compound	space group	case	theory	remark	result
monoclinic HfO2	P21/c	Lu on Hf's site next to Sn on Hf's site, charge -1	DFT-r2SCAN	such values missed their lab check	initial-state O 1s binding-energy shift from the perfect crystal (one atom 4.2 Å from the defect's centre) -0.42 eV
ordered Hf0.5Zr0.5O2	Pc, No. 7	carbon–strontium complex (C(O)–Sr(Hf)), 0 charge state, polar o-phase, Hf and Zr ordered on alternate (001) planes, O site with O–Zr = 2.04–2.16 Å (×2) and O–Hf = 2.13 Å (×1)	DFT-r2SCAN	such values missed their lab check	initial-state O 1s binding-energy shift from the perfect crystal (one atom 2.3 Å from the defect's centre) 1.54 eV; initial-state O 1s binding-energy shift from the perfect crystal (one atom 2.5 Å from the defect's centre) -0.15 eV; initial-state O 1s binding-energy shift from the perfect crystal (one atom 2.6 Å from the defect's centre) 0.26 eV; initial-state O 1s binding-energy shift from the perfect crystal (one atom 2.7 Å from the defect's centre) -0.41 eV; initial-state O 1s binding-energy shift from the perfect crystal (one atom 2.8 Å from the defect's centre) 1.46 eV; initial-state O 1s binding-energy shift from the perfect crystal (one atom 2.9 Å from the defect's centre) -0.45 eV